a shorted capacitor of tetragonal (P4mm) PbTiO3 (001) between Ir-ended IrAl(001) electrodes, 17 cation planes thick, ending in TiO2, CsCl-type IrAl strained to fit the film, abrupt single-domain model by TASK on r2SCAN+rVV10 geometries (remark: the same calculation in HSE06 missed its lab check; the electrode is strained by up to 8.3%; carriers spilled into the film in r2SCAN+rVV10, so barriers and fields reflect a pinned band edge, not the interface) => electron barrier height for polarization directed away from the interface 0.83 eV, electron SBH at the interface on the head side of the polarization vector -0.26 eV, hole Schottky barrier height with polarization pointing away from the interface 1.68 eV, hole Schottky barrier height with polarization pointing toward the interface 2.78 eV
baddeleyite-type HfO2, Si-for-Hf substitution next to a missing Hf atom, charge -3, spin 1/2, about C1 symmetry, nucleus: Hf with 7 O at 2.04 to 2.24 Å, 2.21 Å from the atom with the most spin by r2SCAN on HSE06 geometries => Voronoi spin population of the atom -0.010 electrons